Calculated properties

1. Ga2Al5As5Bi2 (space group R3m): HSE density of states within about 0.4 eV of the Fermi level 0.039 states/eV per atom